Computed values

crystal  space group  case  method  remark  result
hexagonal NbHfAsP  P6̄m2  in the unit cell of HfZrAsP  OFR2  -  N(E) within ~0.2 eV of EF 0.492 states/eV per atom
cubic Cd₃MgO₄  P4̄3m  -  HISS  without LO-TO splitting  ω_max(Γ) 520 1/cm
hexagonal Ni₂In₂Te  P6̄m2  -  HSE12s  -  calculated bandgap energy 0.00 eV
monoclinic YScO₄  Cm  -  r²SCAN0  -  calculated bandgap energy 6.56 eV
monoclinic Cu₄SiGeSe₆  Cm  -  PET-OMat-S (machine-learned potential)  -  V/N 21.8 Å3/atom
tetragonal Ga₃Cu₂Ta  P4/mmm  -  LDA  doubtful: it includes the strain energy of another functional's geometry  formation energy -0.04 eV/atom
tetragonal AlGa₂InP₄  P4̄m2  biaxial ε∥ = -0.5%, (001) plane  PBEsol+D3(BJ)  -  calculated min. direct gap 1.417 eV
trigonal ZnMgFr₂I₆  P3̄m1  -  OFR2  -  conduction-band effective mass 0.62 m0